Formula & System & Theory & Remark & Initial-state O 1s binding-energy shift (relative to its element's mean in the defect-free film) [eV] & Initial-state O 1s binding-energy shift (relative to the same atom without the defect) [eV] \\
\hline
amorphous InGaZnO$_{4}$ with a low mass density of 5.53 g cm⁻³ & O atom (bonded to 1 In and 2 Ga; 3.89 Å from the defect) at an O vacancy holding one H (charge -1; as H on metal; the missing O was bonded to 1 In, 1 Ga and 2 Zn; nearest metals Ga at 1.9 Å, Zn at 2.0 Å, In at 2.2 Å, Zn at 2.7 Å and Ga at 3.5 Å) & r²SCAN & not checked against measurements; a learned potential made the glass; it may ionize in a larger cell; metals trap two of the electrons, and in HSE06 such forms are almost never as stable as charge +1; without the cell's charged background, about 0.2 eV higher per unit of positive charge; with the core hole its sign may differ & 0.38 & 0.07 \\